Computed values

Within hybrid DFT (HSE06), a free-standing 2D crystal of ordered W0.5Mo0.5S2 (biaxial strain ε∥ = -1%) is found to have a theoretical energy band gap of 2.36 eV.

Within PBE0+D4, alpha-quartz SiO2 (space group P3221) (at 3 GPa) is found to have a theoretical energy band gap of 8.66 eV. When SiO2 (quartz, P3121) at ambient pressure is measured, the band gap is 9.0 eV (approximate).

GeF2 (space group P212121) (-4.5% biaxial strain in the (100) plane) was studied in HSE06@PBE, where its theoretical energy band gap equals 5.09 eV.

cubic NiFe2 intermetallic (space group Fm-3m) was studied in WC, where its theoretical energy band gap equals 0.00 eV.

Within DFT-PBE, GeHf2O6 (space group C2) is found to have a theoretical energy band gap of 4.32 eV.

Nb2CuAl (space group Pmmm) (+2% biaxial strain in the (001) plane, other dimensions held) was studied in WC, where its theoretical energy band gap equals 0.00 eV.

Within optB88-vdW, rhombohedral ordered GaSe0.5S0.5 (space group R3m) (under 6 GPa) is found to have a theoretical energy band gap of 0.91 eV.

W3TeO12 (space group Cm) (at 5 GPa) was studied in DFT (LDA), where its theoretical energy band gap equals 1.13 eV.

Within LAK, Cs2RbAsBr6 (space group Fm-3m) (+1.5% biaxial strain in the (001) plane) is found to have a theoretical energy band gap of 3.22 eV.

Within PBE0, wurtzite CuI is found to have a theoretical energy band gap of 2.72 eV. In the lab, CuI (γ, zincblende, F-43m) shows a band gap of 3.12 eV (0 K, direct).

Within HSEsol, GaB2N3 (space group P-6m2) is found to have a theoretical energy band gap of 0.00 eV.

trigonal ordered AlTe0.5Se0.25S0.25 (space group P3m1) (+2% strain applied along the [1-100] axis) was studied in HSE06@PBE, where its theoretical energy band gap equals 1.43 eV.